First-principles data

| compound | case | method | remark | result |
|---|---|---|---|---|
| amorphous HfO2 surface with an OH density of 6.7 nm⁻² | reaction C8H11O2Si* + H2O → C8H12O3Si + H* at a full inhibitor layer of trimethoxy(phenyl)silane (bound by SiPh(OMe)3 + H* → SiC8H11O2* + CH4O; 2.5 per nm²), 1.19 nm² supercell | HSE06-D3(BJ)//r2SCAN+rVV10 | r2SCAN+rVV10 missed its lab check on layers' densities and losses; one patch of a glass that a learned potential made | ΔE_rxn (separated reactants → adsorbed products) 0.29 eV; reaction energy including product desorption, relative to the separated reactants 1.46 eV; gaseous product desorption energy 1.16 eV |
| clean TiN (100) facet | reaction [C4H10N]* + Mo(CO)6 → [C4H10N]Mo(CO)5* + CO at a full inhibitor layer of butylamine (bound by BuNH2 → C4H10N* + ½ H2; 5.6 per nm²), less one molecule per cell,, 1.78 nm² supercell | optB88-vdW//r2SCAN+rVV10 | not checked against measurements | ΔE_rxn (separated reactants → adsorbed products) 0.33 eV; reaction energy including product desorption, relative to the separated reactants 0.50 eV |
| amorphous SiO2 with 4.1 OH per nm² | reaction O-H* + Ni(dmap)2 → O-Ni(dmap)* + Hdmap (Ni(dmap)2 = bis(1-dimethylamino-2-propoxo)nickel) at a full inhibitor layer of (dimethylamino)trimethylsilane (bound by SiMe3(NMe2) + H* → SiC3H9* + C2H7N; 2.8 per nm²), less one molecule per cell,, 1.45 nm² cell | ωB97M-V//r2SCAN+rVV10 | not checked against measurements; one patch of a glass that a learned potential made; the slab has a lower form | reaction energy including product desorption, relative to the separated reactants 0.58 eV |